DFT results

r2SCAN+rVV10 gives one HCl molecule on free-standing monolayer h-BN with a 16-atom hole (four rings, fused as in pyrene) whose 10 rim atoms each carry one H (the relaxed defect's two sides differ, and one is called the upper) (remark: r2SCAN+rVV10 missed its lab check on the few such cases measured) an adsorption energy in the physisorption well on the upper side, negative if bound of -0.257 eV.
r2SCAN+rVV10 on rescaled rev-vdW-DF2 geometries gives atomic P on the Si-terminated tetragonal WSi2(112) surface (1.2 P atoms/nm², most stable site) (remark: the same calculation in rev-vdW-DF2 missed its lab check on pure metals) a binding energy of P to the surface with respect to gaseous PH3 minus 3/2 H2 (negative when exothermic) of -1.03 eV.
RPBE-D3(0) on r2SCAN+rVV10 geometries gives one H2 molecule on free-standing graphene with a divacancy rebuilt as three pentagons and three heptagons (remark: r2SCAN+rVV10 missed its lab check on the few such cases measured; the molecule can also react with the sheet) a physical adsorption energy (negative = energetically favorable) of -0.059 eV.
rev-vdW-DF2 predicts that the silicon atom adsorbed on the Al termination of Al3Ti(110) (1.4 Si/nm², most stable site) (remark: this method missed its lab check on pure metals; metastable, as a structure with a displaced host atom lies lower) has an adsorption energy of Si referenced to solid Si, negative if exothermic of -0.01 eV.
rev-vdW-DF2 predicts that atomic S on the TiN(100) surface (1.4 S/nm², most stable site) (remark: this method missed its lab check on pure metals) has a ΔE_ads for H2S(g) + * → S* + H2(g) (negative if exothermic) of -0.61 eV.
RPBE//r2SCAN+rVV10 gives the reaction P2(g) → P2* (adsorption of a growth species) on pristine AlAs(110) (1.36 nm² supercell) (remark: not checked against measurements) an adsorption energy (negative if bound) of -0.53 eV.
r2SCAN+rVV10 gives the reaction P2(g) → P2* (adsorption of a growth species) on clean (110) surface of InAs (1.57 nm² surface cell) (remark: not checked against measurements) an adsorption energy E_ads (negative if bound) of -0.92 eV.
ωB97M-V//r2SCAN+rVV10 gives the reaction GaH(g) → GaH* (adsorption of a growth species) on hydrogen-covered GaN(000-1) (fractional H surface coverage 0.75, slab supercell with 1.05 nm² surface area per side) (remark: not checked against measurements) an adsorption energy E_ads (negative if bound) of -1.44 eV.
BEEF-vdW on rescaled rev-vdW-DF2 geometries predicts that the surface-bound O atom on a slab of RhAl(110) with Al and Rh in the top layer (1.3 O/nm², most stable site) (remark: the same calculation in rev-vdW-DF2 missed its lab check on pure metals) has a ΔE_ads for H2O(g) + * → O* + H2(g) (negative if exothermic) of -0.60 eV.
RPBE on rescaled rev-vdW-DF2 geometries predicts that the hydrogen atom adsorbed on the Si termination of ZrSi2(021) (lattice axes ordered c < a < b, 1.6 H/nm², energetically most favourable site) (remark: the same calculation in rev-vdW-DF2 missed its lab check on pure metals) has an adsorption energy per H atom with respect to H2 gas (negative when exothermic) of -0.37 eV.